DFT results

Crystal & Symmetry & System & Functional & Remark & Result \\
\hline
tetragonal HfTi$_{2}$Pd$_{2}$ & I4/mmm & - & r2SCAN meta-GGA & - & quadrupole coupling size (Ti) 12.7 MHz; highest NQR line (Ti) 2.71 MHz; field gradient Vzz (Pd) -7.03 ×10²¹ V/m²; field gradient's asymmetry (Pd) 0.00; quadrupole coupling size (Pd) 112 MHz; highest NQR line (Pd) 33.7 MHz \\
trigonal Zn$_{5}$Te$_{4}$Se & P3m1 & p-type carriers & r2SCAN + SOC & The undoped crystal's own electrons and holes change the coefficient by 10 μV/K or more up to 10¹⁸ per cm³ at 900 K, and the second set's often at heavier doping and lower temperature too. Those values hang on the gap, and on giving electrons and holes the same relaxation time. r2SCAN usually makes a gap too narrow. HSE06 gives these bands a gap of 1.22 eV & highest power factor over relaxation time (300 K) 2.4 ×10¹⁰ W/(m K² s); highest power factor over relaxation time (600 K) 8.5 ×10¹⁰ W/(m K² s); highest power factor over relaxation time (900 K) 17 ×10¹⁰ W/(m K² s) \\
monoclinic Sr$_{8}$RhAu$_{2}$In & P2/m & 197Au Mössbauer parameters & r2SCAN meta-GGA & - & quadrupole splitting (Au) 0.64 mm/s; field gradient Vzz (Au) 6.01 ×10²¹ V/m²; field gradient's asymmetry (Au) 0.17 \\
CrIrAl2 & Fm-3m & - & r2SCAN meta-GGA & - & bulk over shear modulus 2.52 \\
glassy Ga$_{2}$O$_{3}$ & - & copper on the gallium site & HSE06 hybrid DFT & this method failed its lab check; a learned potential made the glass; often metastable & standard deviation over sites of the transition level above valence band (-1/-2) 0.37 eV \\
triclinic HfTiO$_{4}$ & P-1 & cerium on the hafnium site, in the growth that favours it most & r2SCAN with HSE06 band edges & further charges may be stable & formation energy with Fermi level at valence band top (charge +2) -0.62 eV; formation energy with Fermi level at valence band top (charge 0) 0.52 eV; formation energy with Fermi level at valence band top (charge -1) 4.08 eV \\
SrIrPtAl5 & Imm2 & - & r2SCAN meta-GGA & - & quadrupole coupling size (Ir) 90.4 MHz; highest NQR line (Ir) 47.4 MHz \\
monoclinic Ca$_{2}$CrN$_{2}$ & C2/m & - & r2SCAN + SOC & - & magnetic anisotropy constant 0.088 MJ/m³; magnetic anisotropy energy 0.043 meV per magnetic atom \\